DFT results

PtCu4In [P-6m2, hexagonal] | MACE-MPA-0 (machine-learned potential) | average volume per atom 15 Å³/atom
Hf3ZrSb2As2 [P-6m2, hexagonal] | DFT-PBEsol | calculated energy gap 0.0 eV